Simulation summary

| crystal | symmetry | case | method | remark | result |
|---|---|---|---|---|---|
| monoclinic Mg2Pb5S7 | C2/m, monoclinic | neutral S interstitial (S(i)), simulation box of 42 atoms | r²SCAN | - | calculated widest band gap in the vicinity of the Fermi level 0.537 eV; calculated HOMO-LUMO gap 0.537 eV |
| tetragonal CuGaAl (100) surface | P4/nmm, tetragonal | film thickness 10.2 Å | optB88-vdW | doubtful | WF 4.7 eV |
| tetragonal Sc2PN | P4/mmm, tetragonal | - | r2SCAN-L | - | electronic density of states near the Fermi level (within about 0.4 eV) 0.083 states/eV per atom; ScN–ScP mixing energy (Fm-3m endmembers as reference) 411.1 meV atom⁻¹ |
| AlIn3Cu2 | Fmm2 | - | r²SCAN | - | E_form 0.0 eV per atom |
| tetragonal YRhBC | P4/nmm, tetragonal | N-for-C substitution (N(C)), substitution level 1/8 | r2SCAN+D3(BJ)-ATM | - | electronic density of states near the Fermi level (within about 0.4 eV) 0.362 states/eV per atom |
| double perovskite Ba2MoNiO6 | - | neutral Ni-on-Mo antisite (Ni(Mo)), 40-atom supercell, referenced to the pure elements | optPBE-vdW | not the ground state; doubtful: it includes the strain energy of another functional's geometry | E_form 7.6 eV |
| W2Se3Te | Pmm2 | Bi substituting for Te, 1 in 4 | HSE06 | doubtful: a hybrid seldom loses a moment, so this one has probably kept a false state from its start | calculated widest band gap in the vicinity of the Fermi level 0.850 eV; calculated HOMO-LUMO gap 0.000 eV; total magnetization of the cell 0.000 μB; maximum local spin moment 0.000 μB |
| MgZn7S7Te | P1 | neutral Zn vacancy (site 3 of 7), 32-atom cell | r²SCAN | - | calculated widest band gap in the vicinity of the Fermi level 0.911 eV; calculated HOMO-LUMO gap 0.911 eV |
| hexagonal ScZnIn (11-20) surface | P63mc, hexagonal | film thickness 8.9 Å | BEEF-vdW | - | electronic density of states near the Fermi level (within about 0.2 eV) 0.805 states/eV per atom |
| orthorhombic In2GaBSb4 | Pmm2, orthorhombic | neutral Ga monovacancy (V(Ga)), simulation box of 32 atoms | r²SCAN | - | average outward breathing displacement of the defect's nearest neighbours -0.290 Å; maximum host-atom displacement 0.427 Å |
| Fe3Ir | Pmmn | - | HISS | - | magnetization M 2.5 μB/atom |
| Sc2ZrZn | P4/mmm | - | r2SCAN-L | doubtful: it includes the strain energy of another functional's geometry | E_form -0.2 eV per atom |
| orthorhombic MoMn2B4 (100) surface | Immm, orthorhombic | film thickness 4.5 Å | BEEF-vdW | - | WF 5.1 eV |
| tetragonal Y2Ir4CuP3 | P-4m2, tetragonal | S-for-P substitution (S(P)) (4-fold site), substitution level 1/12 | MACE-MPA-0 (machine-learned potential) | - | ΔE_sub 0.9 eV |
| HfTiAuCu | P4mm | Co substituting for Cu, 12.5% Co | r²SCAN | - | electronic density of states near the Fermi level (within about 0.4 eV) 0.591 states/eV per atom |
| tetragonal CaCu8As4 (101) surface | I4/m, tetragonal | film thickness 7.1 Å | r2SCAN+rVV10 | - | WF 4.8 eV |
| rhombohedral TiNiAl5 | R3m, rhombohedral | Ta-for-Ti substitution (Ta(Ti)), substitution level 1/4 | r2SCAN+SOC | - | ΔE_sub 0.2 eV |
| trigonal Rb2LiRhH6 (11-20) surface | P-3m1, trigonal | film thickness 8.9 Å | r²SCAN | - | ionization potential (IP) 4.5 eV |
| Cu2ZnSiSe4 | Pmn21 | Ni substituting for Si, 1 in 4 | HSE06 | doubtful: it includes the strain energy of another functional's geometry | ΔE_sub 1.8 eV |
| tetragonal Mg4HfZrPb2 | P4/mmm, tetragonal | - | PET-MAD-S 1.6 (machine-learned potential) | - | atomic volume 22 Å3/atom |
| famatinite (Cu3SbS4) | - | Ga-for-Sb substitution (Ga(Sb)), substitution level 1/4 | r²SCAN | - | electronic density of states near the Fermi level (within about 0.4 eV) 0.385 states/eV per atom |
| trigonal ScPtGa | P31m, trigonal | Cd-for-Ga substitution (Cd(Ga)), substitution level 1/9 | PBEsol | - | electronic density of states near the Fermi level (within about 0.4 eV) 0.581 states/eV per atom |
| Zr3Ir2NiZnAl2 | Cm | Hf substituting for Zr (site 1 of 2), 1 in 9 | MS-B86bl | doubtful: it includes the strain energy of another functional's geometry | ΔE_sub 0.0 eV |
| tetragonal HfZrAg (100) surface | I4mm, tetragonal | film thickness 4.8 Å | LDA | doubtful: it includes the strain energy of another functional's geometry | surface energy 2.0 J m⁻² |
| RbLiSnCl6 | P312 | (11-20) surface, 13.0 Å film | HSE06 | - | surface energy 0.2 J m⁻² |
| TiTa5W6 | Immm | (001) surface, 6.8 Å film | HSE06 | - | calculated bandgap energy 0.0 eV |
| rhombohedral Co3Ni3Cu | R3m, rhombohedral | - | SevenNet-0 (machine-learned potential) | - | elastic stiffness coefficient c44 42.37 GPa; Poisson's ratio (Hill) 0.360 |
| hexagonal ScAgGa | P-6m2, hexagonal | Pd-for-Ag substitution (Pd(Ag)), Pd doping level: 8.33% | r²SCAN | - | lattice constant a 4.467 Å; lattice parameter c 3.173 Å; average distance from the impurity site to the 3 nearest atoms 2.558 Å; volume change per atom -0.787 % |
| cubic YRhSb (110) surface | F-43m, cubic | film thickness 4.6 Å | r²SCAN | - | surface energy 1.1 J m⁻² |
| chalcopyrite ZnSnAs2 | - | Ca-for-Zn substitution (Ca(Zn)), substitution level 1/8 | TM | doubtful: it includes the strain energy of another functional's geometry | ΔE_sub -0.5 eV |
| orthorhombic Ru3CoNi2Al6 | Amm2, orthorhombic | neutral Ru monovacancy (V(Ru)) (next to 8 Al, 1 Ni and 5 Ru), 24-atom supercell, referenced to the pure elements | HSE06 | doubtful: it includes the strain energy of another functional's geometry | E_form 1.8 eV |
| hexagonal NiCo2Ge2 | P-6m2, hexagonal | - | PBEsol | not the ground state | electronic density of states near the Fermi level (within about 0.2 eV) 0.870 states/eV per atom; near-E_F spin polarization -43.73 %; Hill shear modulus 69.25 GPa; Hill Young's modulus E_H 184.2 GPa; elastic stiffness coefficient c11 256.4 GPa; elastic stiffness coefficient c12 139.1 GPa |